DFT results

* tetragonal CaCoSi (P4/nmm), (100)-oriented surface, 13.5 Å film: r2SCAN surface energy 1.41 J/m2